Computed values

When a neutral Va$_{\mathrm{V}}$ center (site 2 of 4) in V$_{6}$WMo [Amm2, orthorhombic] (32 atoms per supercell) is calculated with r2SCAN, the mean outward displacement of first-shell atoms from the defect site is -0.018 Å and the displacement d$_{max}$ of the most displaced host atom is 0.092 Å.